DFT results

AbbA BccB → AbbA CaaC sliding transition in GaSe-type Ga2SeTe bilayers with Se faces at the interface (Te-Ga-Ga-Se below, Se-Ga-Ga-Te above), registry given bottom first, anions in caps by rev-vdW-DF2 (remark: not checked against measurements; sensitive to the choice of valence shells) => shear domain-wall energy per unit length in the FK model 0.704 eV/nm, line energy of a tensile domain wall in the Frenkel-Kontorova model 1.125 eV/nm, Frenkel–Kontorova soliton width for a tensile wall 6.16 nm